Computed values

[SCAN] tetragonal LiNaRb2Te2 (space group P-4m2, No. 115) (remark: doubtful): harmonic average of the effective mass of holes over crystal directions = 0.973 m_0
[OFR2] tetragonal ordered CaSe0.8Te0.2 (space group I4/m, No. 87): harmonic average of the effective mass of holes over crystal directions = 0.422 m_0
[r2SCAN+rVV10] monoclinic Pt3Zr2Se10 (space group C2/m, No. 12), isolated sheet, layer count 1: harmonic average of the effective mass of holes over crystal directions = 0.806 m_0
[mBJ] orthorhombic CdTlKSiS4 (space group I222, No. 23): harmonic average of the effective mass of holes over crystal directions = 2.078 m_0